gas-phase addition Mo((CH3)3CN)2(N(CH3)2)2 + H2O → Mo((CH3)3CNH)((CH3)3CN)(N(CH3)2)2(OH) / ωB97M-V//ωB97X-D3(BJ) / ratio of the Eckart tunneling-corrected to the uncorrected rate constant for the highest TS at 100 °C 3.2 / ratio of the Eckart tunneling-corrected to the uncorrected rate constant for the highest TS at 200 °C 2 / ratio of the Eckart tunneling-corrected to the uncorrected rate constant for the highest TS at 300 °C 1.6 / ratio of the Eckart tunneling-corrected to the uncorrected rate constant for the highest TS at 400 °C 1.4
Si-terminated C49-TiSi2(021) with one Ti atom 1.0 Å below the surface replaced by P, axes a < c < b, P relaxes off the site / rev-vdW-DF2 (remark: this method missed its lab check on pure metals; the real surface would probably be partly covered by its own adatoms; metastable, as the impurity lies lower away from the site) / ΔE for host + PH3(g) → host with P in place of one Ti + 3/2 H2(g) + Ti(s) 2.38 eV
reaction cyclo[CH2CH2CH2CHCHCH]* → chd* + H* on Si-terminated Mo3Si(110), chd: 1,3-cyclohexadiene / harmonic transition-state theory on rev-vdW-DF2 (remark: this method missed its lab check on barriers) / lg(k_fwd/s⁻¹) at 200 °C 2.8 / lg(k_fwd/s⁻¹) at 300 °C 4.6 / lg(k_fwd/s⁻¹) at 400 °C 5.8 / log10 of the backward rate constant in site⁻¹ s⁻¹ at 300 °C and unit coverages 7.9
iron–barium neutral-atom pair in isolation, best candidate found for the electronic ground state / scalar-relativistic r²SCAN / highest occupied molecular orbital (HOMO) energy at r = 0.7 Å -2.15 eV / highest occupied molecular orbital (HOMO) energy at r = 0.8 Å -3.60 eV / highest occupied molecular orbital (HOMO) energy at r = 0.9 Å -3.92 eV / highest occupied molecular orbital (HOMO) energy at r = 1 Å -3.89 eV / highest occupied molecular orbital (HOMO) energy at r = 1.1 Å -4.40 eV / highest occupied molecular orbital (HOMO) energy at r = 1.2 Å -4.56 eV
isolated H adatom on an unsupported 1T-SnS2 monolayer / r²SCAN+rVV10+SOC (remark: such values missed their lab check) / E(+/0) - E_VBM 1.50 eV / E_CBM - E(+/0) 0.46 eV / Fermi-level position of the +1/0 charge-state transition, with the vacuum level as zero -5.62 eV / E(0/−) - E_VBM 2.05 eV / E_CBM - E(0/−) -0.09 eV / Fermi-level position of the 0/-1 charge-state transition, with the vacuum level as zero -5.06 eV
Si, Pt interstitial, charge +1, spin 1/2, about C2h symmetry, nucleus: Si with 4 Si at 2.34 to 2.36 Å, 2.34 Å from the atom with the most spin, mean of 2 alike / r²SCAN on HSE06 geometries (remark: probably depends on the cell's size) / local spin population from Voronoi analysis 0.005 electrons
AuCu3-type LaPd3, r2SCAN-relaxed structure / LAK / mean Fermi velocity vF 8.30 ×10⁵ m/s
ZrCp(NMe2)3 adsorbed on bare Pt(111), coverage 0.94 per nm², intact / vdW-DF2 (remark: the same calculation in r2SCAN+rVV10 missed its lab check) / ΔE_ads (negative means binding) -1.85 eV
aqueous cleavage of the Al-O bond of [Al(OH)3-OSi(OH)3]⁻ (a cluster model of a silicate of Al) by F⁻, 3 additional explicit waters, etchant concentration 1 mol/L, via initial coordination of the entering group to the metal / LC-ωPBE-D3(BJ)/SMD//B3LYP-D4 (remark: this method missed its lab check; the change with temperature is unreliable; continuum solvation is poor at so high a charge; the metal has fewer neighbors than in many solids, so may react far more easily than its film; the metal may hold too few waters; ωB97M-V's barriers on metals are below measured ones; forms with a further bridge, which can be much lower, were left out) / log10 of the Eyring rate constant per bond (s⁻¹) at 80 °C and 1 M etchant 2.4
a-In–Ga–Zn–O with cation ratio In:Ga:Zn = 2:2:1, Ga atom (bonded to 5 O at 1.85 to 2.04 Å) (the higher in coupling of 2 such), defect-free quenched configuration #6 / LAK on r²SCAN geometries (remark: such values missed their lab check; a learned potential made the glass; the sign means little, as η is near 1) / ⁷¹Ga quadrupole coupling C_Q (eQV_zz/h) -16.9 MHz
the reaction CH3N(C)CHCH2* → CH3N(C)CHCH* + H* on Al/Co-terminated CoAl(110) / optB88-vdW//rev-vdW-DF2 (remark: the same calculation in rev-vdW-DF2 missed its lab check; the program warned about an electronic state) / barrier height from the adsorbed reactant to the transition state 0.78 eV
S substituting for Ti at the coincidence interface of C54 TiSi2(001) with Ta-terminated WC-type TaN(0001), one solute per 1.38 nm² of interface, 7:19 surface-cell match, rotation angle 4.2°, TaN under -1.2% and -1.8% in-plane strain, a shortest, c longest / DFT-r2SCAN (remark: this method missed its lab check; an idealized interface, with no sites tried inside the TaN; the host has moments that may be an artifact; the conductor would break within itself first) / Rice-Wang change in cleavage work per impurity atom (negative when embrittling), impurity left on the TaN side of the cleaved interface -3.90 eV / change in ideal work of separation per unit area on solute segregation, solute remaining on the TaN surface -0.45 J m-2
hydrogen-free a-SiOC containing 9 at.% carbon (Si42C10O64 cell), one NH3 molecule, bottleneck geometry for a single cell: centre to nearest atom of the empty glass 2.38 Å, ring composition 9 Si and 9 O, shortest guest–glass separation H···O 2.22 Å / PBE0-D3(BJ) on r²SCAN+rVV10 geometries (remark: not checked against measurements; the glass is a bond-switching model; for the intact gas, which may also react with the glass) / overall permeation barrier along the optimal minimum-energy path (MEP) through the glass, referenced to the isolated gas species 0.26 eV / activation energy for diffusion, from the most stable site to the top of the easiest path through the glass 1.53 eV
MoCl5 on amorphous Si2N2O with 1.7 NH2/nm², 3.4 OH/nm² and 3.4 NH/nm², coverage 0.85 × 10¹⁴ cm⁻², molecular state / r²SCAN+rVV10 (remark: not checked against measurements; one small patch, and a learned potential made the glass; the surface is metastable, as it has a lower form; a bond of the surface opens) / ΔE_ads (negative means binding) -1.47 eV
Mn on the Ru site at the Σ3 (111)[1-10] symmetric tilt grain boundary of CsCl-type RuAl, solute coverage of 3.24 nm⁻² / LDA + Landauer transport (remark: the same calculation in r2SCAN missed its lab check on pure metals' clean boundaries; the functionals differ widely on the added resistance; what a magnetic solute adds depends strongly on the functional; may not be converged) / spin-up RA product 2.43 fΩ m² / specific resistance for spin-down electrons 3.95 fΩ m²
gas-phase ion-pair formation e⁻ + ZrCl3(OSiMe3) → ZrCl2(OSiMe3)⁺ (rearranged) + Cl⁻ + e⁻ / PBE0-D3(BJ)//ωB97X-D3(BJ) (remark: not checked against measurements) / thermochemical threshold Eth(0 K) 8.07 eV